{"formula": "(001)-oriented AgLaS2SeSr surface", "sg": "Cmcm", "case": "outermost layer half a plane of SrAgSe, subsurface S", "xc": "r2SCAN+rVV10", "surface relaxation Δz of the outer Sr atoms (relative to the slab center, outward positive) [angstrom]": -0.98, "surface relaxation Δz of the outer Se atoms (relative to the slab center, outward positive) [angstrom]": 0.09, "surface relaxation Δz of the outer Ag atoms (relative to the slab center, outward positive) [angstrom]": -0.16}
{"formula": "Br6Cu2Tc", "sg": "R-3", "xc": "r2SCAN+rVV10", "total magnetic moment per atom [Bohr magnetons per atom]": 0.00}
{"formula": "Gd2Si2O7", "sg": "P-1", "case": "(010) surface, ending in O (out of 3 O) over O, 2 O (out of 3 O) and Si, from the bulk band edges", "xc": "HSE06", "ionization potential (IP) [eV]": 8.30}
{"formula": "(110)-oriented Ag3Ca5 surface", "sg": "I4/mcm", "case": "outermost layer 2 Ca, subsurface Ca2Ag2 and, on the other side, outermost layer Ag, subsurface Ca4Ag2", "xc": "r2SCAN", "γ_avg [J/m²]": 0.72, "isotropic part of the mean tensile surface stress [N/m]": 0.2}
{"formula": "mitrofanovite Pt3Te4", "sg": "R-3m", "case": "dilute Ca solute", "xc": "r2SCAN+rVV10", "remark": "it replaces Te", "E_sol at the solubility limit [eV]": 1.36, "change in volume on solute incorporation [Å³ per solute atom]": 2.3}
{"formula": "quartz (O2Si)", "sg": "P3221", "case": "C_Si–V_O", "xc": "HSE06", "remark": "C_Si–v_O(0) may not be converged; C_Si–v_O(0) has rearranged away from the named sites", "defect magnetic moment μ in the q = 0 state [μ_B]": 0}
{"formula": "(0001)-oriented hcp Ni surface", "sg": "P63/mmc", "case": "outermost layer Ni, subsurface Ni", "xc": "r2SCAN", "surface relaxation Δz of the outer Ni atoms (relative to the slab center, outward positive) [angstrom]": -0.03}
{"formula": "(110)-oriented In2NZr6 surface", "sg": "Fm-3m", "case": "outermost layer half a plane of Zr, subsurface Zr2In2N", "xc": "r2SCAN", "surface relaxation Δz of the outer Zr atoms (relative to the slab center, outward positive) [angstrom]": -0.23}
{"formula": "ordered AlAs0.5P0.5", "sg": "P-4m2", "case": "Ni_Al center", "xc": "r2SCAN with HSE06 band edges", "no. of unpaired e⁻ (charge +1)": 2, "no. of unpaired e⁻ (charge 0)": 3, "no. of unpaired e⁻ (charge -1)": 2}
{"formula": "Mg5O6Zn", "sg": "C2/m", "case": "O_i center", "xc": "r2SCAN with HSE06 band edges", "remark": "further charges may be stable", "no. of unpaired e⁻ (charge +1)": 1, "no. of unpaired e⁻ (charge 0)": 0.00, "no. of unpaired e⁻ (charge -2)": 0.00}
{"formula": "pyrite-type RuTe2", "case": "N_Te center, at the allowed chemical potentials that minimize its formation energy", "xc": "r2SCAN with HSE06 band edges", "remark": "further charges may be stable", "defect formation energy of the +3 charge state for E_F at the valence band edge [eV]": 2.45, "defect formation energy of the +2 charge state for E_F at the valence band edge [eV]": 2.89}
{"formula": "(100)-oriented InO14P4Sb surface", "sg": "Pna21", "case": "outermost layer O, subsurface O, half a plane of O and O", "xc": "r2SCAN", "calculated electronic band gap of the surface [eV]": 1.22}
{"formula": "monoclinic O2Zr", "case": "Nb_Zr–O_i", "xc": "r2SCAN", "pair binding energy for (Nb_Zr–O_i)^•• formed from Nb_Zr^• + O_i^• (> 0 is attractive) [eV]": -0.14, "pair binding energy for (Nb_Zr–O_i)′ formed from Nb_Zr^• + O_i′′ (> 0 is attractive) [eV]": 0.50, "pair binding energy for (Nb_Zr–O_i)′′ formed from Nb_Zr^× + O_i′′ (> 0 is attractive) [eV]": 0.11}
{"formula": "LiNbO3-type LiO3Ta", "case": "Mo_Li center", "xc": "HSE06", "remark": "further charges may be stable", "free-to-bound emission linewidth at 300 K (electron capture in charge state +4) [eV]": 0.75}
{"formula": "(001)-oriented MgTe surface", "sg": "P42/mnm", "case": "outermost layer MgTe, subsurface MgTe", "xc": "r2SCAN+rVV10", "average surface stress (f_xx + f_yy)/2 (positive in tension) [N/m]": 0.1}
{"formula": "CdS0.114Se0.886", "sg": "P63mc", "case": "random alloy", "xc": "r2SCAN+rVV10", "volume per atom [Å^3/atom]": 28.0}
{"formula": "Y2MoO6", "sg": "C2/c", "case": "(110) surface, ending in half a plane of O over O, O, Mo, 2 O, Y, half a plane of O and Y, from the bulk band edges", "xc": "r2SCAN", "ionization potential (IP) [eV]": 8.08}
{"formula": "BaSb2Se4", "sg": "P21/c", "case": "H_i center", "xc": "r2SCAN+rVV10 with HSE06 band edges", "zero-phonon line for electron capture in charge state 0 [eV]": 1.00, "E_rel (e⁻ capture at q = 0) [eV]": 0.33, "average phonon energy for electron capture in charge state 0 [meV]": 49, "configuration-coordinate crossing-point barrier for electron capture by the 0 charge state [eV]": 0.34, "PL peak position for radiative electron capture by the 0 charge state [eV]": 0.67, "free-to-bound emission linewidth at 300 K (electron capture in charge state 0) [eV]": 0.35}
{"formula": "rutile GeO2", "case": "As_Ge center", "xc": "HSE06", "metastable ε(0/−) − E_v [eV]": 3.42, "metastable E_c − ε(0/−) [eV]": 0.32}
{"formula": "YOF", "sg": "Pnma", "case": "interstitial Y", "xc": "r2SCAN with HSE06 band edges", "ε(3+/2+) − E_v [eV]": 4.05, "E_c − ε(3+/2+) [eV]": 2.61, "ε(2+/+) − E_v [eV]": 4.44, "E_c − ε(2+/+) [eV]": 2.21, "ε(+/0) − E_v [eV]": 5.52, "E_c − ε(+/0) [eV]": 1.13}
{"formula": "GaS6Y3", "sg": "Cmc21", "case": "Si_Ga center, at the allowed chemical potentials that minimize its formation energy", "xc": "r2SCAN with HSE06 band edges", "formation energy (E_F = E_g/2) [eV]": -0.06}
{"formula": "Ag4HgS7Si2", "sg": "Cc", "xc": "r2SCAN", "E_form [eV atom⁻¹]": -0.44}
{"formula": "Zr3Cr2Ga6", "sg": "Pmmn", "case": "(011) surface, ending in half a plane of Cr over Ga", "xc": "r2SCAN", "average surface stress (f_xx + f_yy)/2 (positive in tension) [N/m]": 1.8}
{"formula": "rock-salt CaO", "sg": "Fm-3m", "case": "O_i center", "xc": "r2SCAN with HSE06 band edges", "ZPL for capture of a valence-band hole (initial charge state -2) [eV]": 3.12, "Franck–Condon shift for hole capture at charge -2 [eV]": 1.23, "⟨ħω⟩ (h⁺ capture, initial q = -2) [meV]": 39, "Huang–Rhys factor S (lower bound, hole capture, q = -2)": 31.9, "classical activation barrier to radiationless hole capture at a centre of charge -2 [eV]": 0.72, "photoluminescence peak energy for radiative recombination of a valence-band hole with the defect in charge state -2 [eV]": 1.88}